First-principles data

Cu2NiSe4 (space group P-1) | DFT-HSE06 | sizes of the largest moments within atomic spheres (Ni) 1.21 μB